Formula, Symmetry, Case, Theory, Remark, Result, measured
ordered Hf0.5Ti0.5NiSi, R3m, "-1.5% (0001) biaxial strain, out-of-plane dimension fixed", DFT (PBEsol), -, hole effective mass (harmonic mean over directions) 0.939 m_0; mean in-plane stress (negative in compression) -6.478 GPa, -
SnBa4Br10, I4/m, -, r2SCAN meta-GGA, -, hole effective mass (harmonic mean over directions) 1.825 m_0, -
XeC2O4F2, C2/m, -, HSE06+D3(BJ), doubtful, hole effective mass (harmonic mean over directions) 4.670 m_0, -
Al2Ga6P2Sb5As, Cm, -, r2SCAN meta-GGA, doubtful: the gap is so narrow that the bands may be inverted, hole effective mass (harmonic mean over directions) 0.129 m_0, -
AgGaTeS, I212121, -, r2SCAN meta-GGA, doubtful, hole effective mass (harmonic mean over directions) 0.586 m_0, -
C6H10N2O4, Ibam, -, r2SCAN+D3(BJ), -, hole effective mass (harmonic mean over directions) 3.682 m_0, -
TlRhTaLi, F-43m, -, r2SCAN meta-GGA, doubtful, hole effective mass (harmonic mean over directions) 0.440 m_0, -
Li2TeS4, I-42m, -, vdW-DF2, doubtful, hole effective mass (harmonic mean over directions) 0.713 m_0, -
In2Ba2O5, Ima2, -, r2SCAN+D3(BJ), doubtful, hole effective mass (harmonic mean over directions) 0.719 m_0, -
Pb2OF2, P42/nmc, on the lattice of Sn2OF2, r2SCAN meta-GGA, -, hole effective mass (harmonic mean over directions) 1.791 m_0, -
NbBi2CsSe6, C2/m, -, DFT (PBEsol), doubtful, hole effective mass (harmonic mean over directions) 0.545 m_0, -
N-Nb2O5, C2/m, +3% biaxial strain in the (100) plane, DFT-LDA, -, hole effective mass (harmonic mean over directions) 8.346 m_0, -
Sn2SeO5, P-42_1c, -, LAK, doubtful, hole effective mass (harmonic mean over directions) 2.327 m_0, -
TaBiBa2O6, Pmm2, under uniaxial strain of -2% in the [010] direction, rSCAN, doubtful, hole effective mass (harmonic mean over directions) 1.093 m_0, -
Ga2SeTe2, Imm2, "+2.25% uniaxial strain along [100], other dimensions held", DFT (PBEsol), doubtful, hole effective mass (harmonic mean over directions) 0.291 m_0, -
PbScIO6, P312, -, DFT (PBEsol), -, hole effective mass (harmonic mean over directions) 0.636 m_0; G_VRH 37.29 GPa; aggregate Young's modulus Y (VRH) 98.61 GPa; c11 188.0 GPa; c12 107.0 GPa, -
SnMnLi2Se4, I-4, biaxially strained by +1.5% in the (110) plane, r2SCAN meta-GGA, doubtful, hole effective mass (harmonic mean over directions) 0.911 m_0, -
In3Ga4P4As3, R3m, -, r2SCAN meta-GGA, -, hole effective mass (harmonic mean over directions) 0.195 m_0, -
C10H14O4Pd, P-1, -, r2SCAN+rVV10, -, hole effective mass (harmonic mean over directions) 1.929 m_0, -
PbB2F8, P-3m1, -, r2SCAN+rVV10, -, hole effective mass (harmonic mean over directions) 2.501 m_0, -
CdSe, R-3m, -, rev-vdW-DF2, doubtful: the gap is so narrow that the bands may be inverted, hole effective mass (harmonic mean over directions) 0.178 m_0, CdSe (P63mc): hole mass = 0.6 m_e (density-of-states)
chalcopyrite AlAgS2, I-42d, +3% [110]/[001] shear strain, DFT (PBEsol), -, hole effective mass (harmonic mean over directions) 0.695 m_0; ΔE vs. the undeformed cell 1.481 meV per atom; τ_shear 0.774 GPa, -
In4TlI5, R-3m, -, LAK, doubtful, hole effective mass (harmonic mean over directions) 0.324 m_0, -
Mg3Be2Se2Te3, R3m, biaxially strained by -1% in the (0001) plane, SCAN+rVV10, -, hole effective mass (harmonic mean over directions) 0.473 m_0; ΔE vs. the undeformed cell 1.546 meV per atom; mean in-plane stress (negative in compression) -0.941 GPa, -